Computed values

- AgCuNiSn (10-10) in R-3m, 3.8 Å slab: HISS computed band-gap energy 0.00 eV
- OsTe2, (010) film, about 13 Å thick, with Se for the outermost Te: DFT-PBEsol computed band-gap energy 0.22 eV